[r2SCAN+rVV10] SiCl2 adsorbed on the bare (110) facet of W, adsorbed as the whole molecule, 0.88 per square nanometre (remark: at best metastable, as a reacted form is lower in r2SCAN+rVV10): deformation energy of the substrate = 0.15 eV, E(adsorbate in adsorbed geometry) − E(relaxed free adsorbate) = 0.19 eV, ΔE_int of the deformed adsorbate and slab = -3.91 eV, E_ads,nl (nonlocal dispersion part of the adsorption energy) = -0.46 eV, adsorption-induced change in zero-point energy = 0.04 eV, highest-frequency harmonic mode of the adsorbate = 445 1/cm
[DD-RSH-CAM] rhombohedral LN [#161], Hf_Nb (remark: spin-orbit coupling matters here, and is left out; less sure for a partly filled d or f shell; this method missed its lab check): (3+/-) transition level above the valence band = 1.97 eV, (3+/-) transition level below the conduction band = 4.32 eV
[DD-PBE0 on HSE06 geometries] zincblende Si0.5Ge0.5 [#216], Ge_i, an ordered alloy, charge +1, spin 1/2, about Cs symmetry, nucleus: Ge with 3 Si at 2.39 to 2.42 Å and 1 Ge at 2.48 Å, 3.19 Å from the atom with the most spin (remark: this charge is never the stable one): local spin population from Voronoi analysis = 0.029 electrons
[PBEsol on rescaled r2SCAN geometries] molybdenum [#229], unsupported (110) film with a thickness of 1.12 nm, made, 5 atomic planes, ordered array of 7.1 N adatoms per nm² on the upper surface (remark: this method missed its lab check on elements' work functions): (Φ_top + Φ_bottom)/2 = 5.11 eV